DFT results

[PBEsol+D3(BJ)] LiHS (space group Pcca) (remark: doubtful: it includes the strain energy of another functional's geometry): formation energy = -0.8 eV/atom; vs measured: LiHS (phase not stated): formation enthalpy = -60.1 kcal/mol (298 K)
[DFT-PBEsol] Ag₃Cu₃Sn₂ (space group Pm), +1% uniaxial deformation along [001]: density of states within about 0.2 eV of the Fermi level = 0.253 states/eV per atom, energy relative to the unstrained cell = 0.175 meV/atom, uniaxial stress, positive in tension = 0.436 GPa